DFT results

When the Pt_Ti defect in rutile titanium(IV) oxide [P4₂/mnm] (charge -1, spin 1/2, about D2h symmetry, nucleus: O with 2 Ti at 1.87 to 1.88 Å and 1 Pt at 2.08 Å, 2.08 Å from the atom with the most spin, mean of 2 alike) is calculated with r2SCAN on HSE06 geometries, the quadrupole coupling eQVzz/h of ¹⁷O is -4.90 MHz and the net spin on the atom (in its Voronoi cell) is 0.041 electrons.
We ran r2SCAN on HSE06 geometries on the Rh_Al defect in α-aluminum(III) oxide [R3̄c] (charge -1, spin 1/2, about C1 symmetry, nucleus: O with 3 Al at 1.77 to 1.89 Å and 1 Rh at 2.16 Å, 2.16 Å from the atom with the most spin) and found that its quadrupole coupling eQVzz/h of ¹⁷O is 2.07 MHz and its net spin on the atom (in its Voronoi cell) is 0.087 electrons.
We ran r2SCAN on HSE06 geometries on P_Si-P_Si in zirconium(IV) silicate (ZrSiO₄) [I4₁/amd] (charge +1, spin 1/2, about Cs symmetry, nucleus: O with 1 P at 1.55 Å and 2 Zr at 2.24 to 2.33 Å, 4.37 Å from the atom with the most spin, mean of 2 alike) (remark: this charge is never the stable one) and found that its quadrupole coupling eQVzz/h of ¹⁷O is -5.34 MHz and its net spin on the atom (in its Voronoi cell) is 0.002 electrons.
When B_Si-O_N in disilicon dinitride oxide (Si₂N₂O) [Cmc2₁] (charge +1, spin 1/2, about C1 symmetry, nucleus: O with 2 Si at 1.65 Å, part of the defect, 2.98 Å from the atom with the most spin) is calculated with r2SCAN on HSE06 geometries, the quadrupole coupling eQVzz/h of ¹⁷O is -4.58 MHz and the net spin on the atom (in its Voronoi cell) is 0.000 electrons.
When Hf_Ga-Li_Ga in β-gallium sesquioxide (charge +1, spin 1, on the Ga site with 4 O at a mean 1.84 Å and the Ga site with 6 O at a mean 2.00 Å, about C1 symmetry, nucleus: O with 2 Ga at 1.89 to 2.01 Å and 1 Li at 1.93 Å, 2.99 Å from the atom with the most spin) is calculated with r2SCAN on HSE06 geometries, the quadrupole coupling eQVzz/h of ¹⁷O is -11.1 MHz and the net spin on the atom (in its Voronoi cell) is 0.762 electrons.
We ran r2SCAN on HSE06 geometries on Al_Ge-F_O in α-quartz germanium(IV) oxide (charge +1, spin 1/2, about C1 symmetry, nucleus: O with 1 Al at 1.68 Å and 1 Ge at 1.73 Å, 2.77 Å from the atom with the most spin) (remark: HSE06, which gave the structure, may spread the hole too far) and found that its quadrupole coupling eQVzz/h of ¹⁷O is -5.02 MHz and its net spin on the atom (in its Voronoi cell) is 0.104 electrons.
We ran r2SCAN on HSE06 geometries on the Pb_Si defect in alpha-quartz silicon(IV) oxide (charge -1, spin 1/2, about C1 symmetry, nucleus: O with 2 Si at 1.62 Å, 3.28 Å from the atom with the most spin) and found that its quadrupole coupling eQVzz/h of ¹⁷O is -5.24 MHz and its net spin on the atom (in its Voronoi cell) is 0.016 electrons.
When S_O-Cuᵢ in monoclinic hafnium(IV) oxide [P2₁/c] (charge 0, spin 1/2, on the O site with 3 Hf at a mean 2.08 Å, about C1 symmetry, nucleus: O with 1 Cu at 1.98 Å and 3 Hf at 2.10 to 2.18 Å, 1.98 Å from the atom with the most spin) is calculated with r2SCAN on HSE06 geometries (remark: this charge is never the stable one), the quadrupole coupling eQVzz/h of ¹⁷O is -1.94 MHz and the net spin on the atom (in its Voronoi cell) is 0.061 electrons.